| Crystal | System | Functional | Remark | Result |
|---|---|---|---|---|
| hydroxylated m-HfO2(-111) with 2.3 terminal and 2.3 bridging OH groups per nm² | band of the torsion of OH bonded to Hf (mixed with the Hf-O stretch of OH bonded to Hf; 4 modes per cell) at the reacting site before the step O-H* + HfI4 → O-HfI3* + HI, in-plane cell area of 1.3 nm² | PBEsol | not checked against measurements; less sure, as it couples to atoms that were held | infrared intensity (per cell, field normal to the surface) 28 km/mol |
| amorphous SiO2 with 4.1 OH/nm² | band of the O-H stretch of hydrogen-bonded OH bonded to Si (the lower in wavenumber of 2 such; one mode per cell) at the reacting site before the step O-H* + O-SiCl3* → (O)2SiCl2* + HCl (earlier: SiCl4 binds at O-H and loses Cl as HCl), in-plane cell area of 1.5 nm² | r2SCAN+rVV10 | not checked against measurements; one small patch, and a learned potential made the glass | infrared intensity (per cell, field normal to the surface) 0.0 km/mol |
| hydroxylated (0001) surface of α-Al2O3 at a bridging OH coverage of 15.3 nm⁻² | band of the bend of CH bonded to two C (mixed with the bend of CH bonded to two C and Hf; the 7th highest in wavenumber of 7 such; 2 modes per cell) at the reacting site after the step O-H* + Hf(MeCp)2Me(OMe) → O-Hf(MeCp)2(OMe)* + CH4, in-plane cell area of 1.4 nm² | PBEsol | not checked against measurements; the product may have lower forms | infrared intensity (per cell, field normal to the surface) 21 km/mol |
| β-Si3N4(0001) (NH2: 6.0 nm⁻², NH: 6.0 nm⁻²) | band of the antisymmetric Si-N stretch of NH bonded to two Si (mixed with the bend of NH bonded to two Si; one mode per cell) at the reacting site after the step N-H* + Hf(NMe2)4 → N-Hf(NMe2)3* + HNMe2, in-plane cell area of 1.5 nm² | PBEsol | not checked against measurements; the product may have lower forms; rough, from few k-points | infrared intensity (per cell, summed over both in-plane directions) 190 km/mol |
| Si(001)-2×1 with adsorbed H on all spectator sites | band of the umbrella of GeH3 bonded to Ge (one mode per cell) at the reacting site after the step GeH4(g) → GeH3* + H* (at the two atoms of one dimer (bare Ge and bare Ge)), in-plane cell area of 2.4 nm² | rev-vdW-DF2 | not checked against measurements; the product may have lower forms | infrared intensity (per cell, field normal to the surface) 110 km/mol |
| In2O3(111) (bixbyite, hydroxylated, 3.4 bridging OH/nm²) | band of the bend of OH bonded to two In (3 modes per cell), in-plane cell area of 1.8 nm² | rev-vdW-DF2 | not checked against measurements | infrared intensity (per cell, field normal to the surface) 0.4 km/mol |
| AlN(10-10), with one NH2 on each top Al and one H on each top N | band of the rock of NH2 bonded to Al (mixed with the rock of CH3 bonded to Si; one mode per cell) at the reacting site after the step N-H* + SiMe3(NMe2) → N-SiMe3* + HNMe2, 0.9 nm² cell | r2SCAN+rVV10 | not checked against measurements; the product may have lower forms | infrared intensity (per cell, field normal to the surface) 0.1 km/mol |
| Ge(100)-(2×1):H with one H bonded to each Ge of every dimer | band of the skeletal bend at N bonded to two C and Hf (mixed with the torsion of CH3 bonded to C; skeletal bend at Hf bonded to Ge and three N; the 3rd highest in wavenumber of 3 such; one mode per cell) at the reacting site after the step Ge-H* + Hf(NEtMe)4 → Ge-Hf(NEtMe)3* + HNEtMe, in-plane cell area of 1.3 nm² | PBEsol | not checked against measurements; the product may have lower forms; rough, from few k-points | infrared intensity (per cell, summed over both in-plane directions) 14 km/mol |